DFT results

MnGe2I6 (C2/m); SCAN+rVV10; heat of formation -0.70 eV/atom
Al6 Ga3 Hf2 Zr1 (Fmmm), (001) biaxial strain, ε = +1.6%; DFT-r2SCAN (remark: without LO-TO splitting); highest Γ-point phonon frequency 317 cm-1